DFT (PBEsol) run on NaTe in P-1 (remark: doubtful: two programs disagree under PBEsol) finished: average electronic part of the relative permittivity = 16.49, long-wavelength index of refraction (isotropic average) = 4.061
r2SCAN meta-GGA run on ruthenium metal, uniaxial strain ε = +3% along [0001] (remark: without LO-TO splitting) finished: highest phonon wavenumber at q = 0 (without LO–TO splitting) = 213 cm⁻¹
GAM run on BiCdSbSn in Cm finished: volume per atom = 41.3 Å3/atom
PET-OMAD-S (machine-learned potential) run on STi2 in P-3m1 finished: G_VRH = 66.08 GPa, polycrystalline Young's modulus (Hill) = 168.1 GPa, c11 = 214.2 GPa, c12 = 47.68 GPa, c13 = 93.12 GPa, c33 = 215.8 GPa
PET-OMat-S (machine-learned potential) run on CoFeSi2Sr in I-4m2, under biaxial strain of +1.5% in the (001) plane (remark: without LO-TO splitting) finished: highest phonon wavenumber at q = 0 (without LO–TO splitting) = 390 cm⁻¹
OFR2 run on Zr3CuZn2 in P4/mmm (remark: doubtful: it includes the strain energy of another functional's geometry) finished: ΔEf = -0.23 eV atom⁻¹
rVV10 run on HfS3Se3Zr2 in P1 finished: highest Γ-point phonon frequency of the simulation cell = 293.2 cm⁻¹, energy of mixing ΔE_mix (reference states: HfZr2Se6 and HfZr2S6, both in space group P-31m) = 2.242 meV per atom
DFT (PBEsol) run on Nb4AsP3 in C2, +0.75% biaxial strain in the (001) plane finished: volume per atom = 16.1 Å3/atom
DFT (PBEsol) run on Sn2Ti in Fddd finished: near-Fermi-level density of states (DOS, window half-width ≈ 0.2 eV) = 0.433 states/eV per atom, Drude ħω_p (rms average over x, y and z) = 4.005 eV, orientation-averaged ρλ product = 17.71 10⁻¹⁶ Ω m²
HISS run on KFe2IO6 in R3 finished: min. optical phonon freq. at Γ (imag. as negative) = 96.06 cm⁻¹
HSE06 hybrid DFT run on AuCo4Ni in P4/mmm finished: volume per atom = 12.8 Å3/atom
HSE06 hybrid DFT run on SeSn3Te7Zr in Pm finished: near-Fermi-level density of states (DOS, window half-width ≈ 0.4 eV) = 0.496 states/eV per atom
LAK run on Mg2PbSb4Si in I-4, under biaxial strain of +0.8% in the (001) plane finished: theoretical band gap Eg = 0.44 eV
GW (G₀W₀@PBEsol) run on HfMgO6Sc2 in R-3 finished: theoretical band gap Eg = 6.93 eV
DFT (PBEsol) run on SiGe7 in P-4m2, at 4 GPa finished: min. optical phonon freq. at Γ (imag. as negative) = 59.29 cm⁻¹
DFT (PBEsol) run on BrClCuLi4N in Imm2, +1% (010) biaxial strain, out-of-plane dimension fixed (remark: doubtful) finished: εs = 9.6
DFT (PBEsol) run on CdS7Zn6 in R3m finished: min. optical phonon freq. at Γ (imag. as negative) = 31.86 cm⁻¹
r2SCAN+rVV10 run on AuCsRbSb in P21/m finished: CBM effective mass = 0.47 m₀
r2SCAN meta-GGA run on lithium hexafluoroantimonate(V) in Fm-3m (remark: without LO-TO splitting) finished: highest phonon wavenumber at q = 0 (without LO–TO splitting) = 665 cm⁻¹
DFT (PBEsol) run on Sn2Si3C3 in Pm, on the lattice of Ge2Si3C3 finished: min. optical phonon freq. at Γ (imag. as negative) = 72.89 cm⁻¹
HSE06 hybrid DFT run on Au3PS4 in P-43m (remark: without LO-TO splitting) finished: highest phonon wavenumber at q = 0 (without LO–TO splitting) = 462 cm⁻¹
r2SCAN+SOC run on LuWF6 in Fm-3m finished: ΔEf = -3.03 eV atom⁻¹
r2SCAN meta-GGA run on ordered AlP0.5As0.5 in Pmc21 finished: min. optical phonon freq. at Γ (imag. as negative) = 80.09 cm⁻¹, average lattice thermal conductivity at 300 K = 48.98 W m⁻¹ K⁻¹, κl,avg (300 K, no isotope scattering) = 48.98 W m⁻¹ K⁻¹
r2SCAN meta-GGA run on BaCdH6Ru in Cm finished: volume per atom = 12.1 Å3/atom
MACE-MPA-0 (machine-learned potential) run on Co2Ga2LaZr in P-3m1 finished: volume per atom = 19.0 Å3/atom
HISS run on Al2Ru3W in P4/mmm, under biaxial strain of +2% in the (100) plane finished: theoretical band gap Eg = 0.00 eV
DFT (PBEsol) run on Cd2Na2SSe2 in C2/m (remark: without LO-TO splitting) finished: highest phonon wavenumber at q = 0 (without LO–TO splitting) = 321 cm⁻¹
HSE06 hybrid DFT run on S5Ta2 in Cmmm finished: near-Fermi-level density of states (DOS, window half-width ≈ 0.2 eV) = 0.241 states/eV per atom
r2SCAN meta-GGA run on BeTe2Zn in I-42d (remark: without LO-TO splitting) finished: highest phonon wavenumber at q = 0 (without LO–TO splitting) = 463 cm⁻¹
WC run on chalcopyrite ZnSiP2 in I-42d (remark: doubtful: it includes the strain energy of another functional's geometry) finished: ΔEf = -0.32 eV atom⁻¹ [measured: formation enthalpy -123.9 kJ/mol]
r2SCAN+SOC run on BaCa2Zn2 in Cmmm finished: near-Fermi-level density of states (DOS, window half-width ≈ 0.2 eV) = 0.875 states/eV per atom
SOGGA11 run on FH2MgRb in P4/mmm, uniaxial strain ε = +1.5% along [110] (remark: without LO-TO splitting) finished: highest phonon wavenumber at q = 0 (without LO–TO splitting) = 803 cm⁻¹